Calculated properties

* W3ReS4Se4 (P3m1), -2% biaxial strain in the (0001) plane: r²SCAN+D3(BJ) density of states within about 0.4 eV of the Fermi level 0.211 states/eV per atom, energy relative to the unstrained cell 9.862 meV/atom, mean in-plane stress, positive in tension -4.360 GPa